{"compound": "antipolar Pbca Hf0.5Zr0.5O2 (100) slab in vacuum (6 cation layers)", "system": "indexed on a 10.0 × 5.2 × 5.1 Å cell, Hf and Zr in alternate planes, at -1.5% biaxial strain, bare", "method": "r2SCAN+rVV10", "remark": "the same calculation in HSE06 missed its lab check; the k-mesh can miss a band edge", "E_vac − E_VBM(bulk) on the side with the higher vacuum level [eV]": 8.03, "depth of the bulk valence band maximum below the lower of the two surface vacuum levels [eV]": 7.71}